Simulation summary

According to PBEsol, a neutral magnesium vacancy defect in a sheet of ordered Mg0.5Cd0.5Cl2 (24 atoms per supercell) has an ionization potential of 7.94 eV. At the PBE level, orthorhombic MgHf2O5(001) [No. 63] (t_film = 15.5 Å) shows an ionization potential of 5.45 eV. At the r2SCAN level, an atomically thin sheet of B2PN shows an ionization potential of 5.01 eV. According to PBE+D3, monoclinic KAgSb2S4(100) [No. 5] (t_film = 10.2 Å) has an ionization potential of 4.95 eV.